DFT results

At the PBEsol + SOC + Landauer transport level, the Σ59 (553)[1-10] symmetric tilt grain boundary in rock-salt HfN (remark: the same calculation in r2SCAN missed its lab check on pure metals' clean boundaries; a lower structure may exist; may depend on the cell's size) shows a specific resistance of 3.16 fΩ m², an electron reflection coefficient R (mean) of 78.5 % and a ballistic Landauer conductance per unit area of 0.2485 ×10¹⁵ S/m².